{"compound": "LaBiMn4O12", "space_group": "P-31m", "method": "r²SCAN+U", "heat of formation [eV/atom]": -2.02}
{"compound": "ZrV3O9", "space_group": "C2/c", "method": "r²SCAN", "heat of formation [eV/atom]": -2.79}
{"compound": "Zr6Ru7Ga16", "space_group": "Fm-3m", "method": "r²SCAN", "heat of formation [eV/atom]": -0.52}
{"compound": "MgAu2", "space_group": "Cmcm", "method": "r²SCAN+rVV10", "heat of formation [eV/atom]": -0.45}
{"compound": "Na2BeSnS4", "space_group": "I-4", "method": "HSE06", "heat of formation [eV/atom]": -0.98}
{"compound": "Ta-Rh-Au compound Ta6RhAu", "space_group": "Pm-3", "method": "r²SCAN", "heat of formation [eV/atom]": -0.21}
{"compound": "Nd4ZnS3 (neodymium zinc sulfide)", "space_group": "I4/mmm", "method": "r²SCAN", "heat of formation [eV/atom]": -1.83}
{"compound": "GaO3Si", "space_group": "P1", "method": "r²SCAN", "heat of formation [eV/atom]": -2.41}
{"compound": "defect chalcopyrite cadmium indium telluride", "space_group": "I-4", "method": "HSEsol", "heat of formation [eV/atom]": -0.47}
{"compound": "LuPdGa", "space_group": "Pnma", "method": "r²SCAN+rVV10", "heat of formation [eV/atom]": -0.93}
{"compound": "CaY2Ge4O12", "space_group": "Cmme", "method": "r²SCAN", "heat of formation [eV/atom]": -2.60}
{"compound": "As3Bi4Se", "space_group": "Pm", "method": "r²SCAN+rVV10", "heat of formation [eV/atom]": -0.07}
{"compound": "LiSi2P3", "space_group": "Cc", "method": "r²SCAN+rVV10", "heat of formation [eV/atom]": -0.36}
{"compound": "Sc3As2Se", "space_group": "Pmmn", "method": "r²SCAN", "heat of formation [eV/atom]": -1.71}
{"compound": "AgZn2InTe4", "space_group": "I-42m", "method": "HSE06", "heat of formation [eV/atom]": -0.51}
{"compound": "La2SnTe", "space_group": "C2/c", "method": "r²SCAN+rVV10", "heat of formation [eV/atom]": -1.43}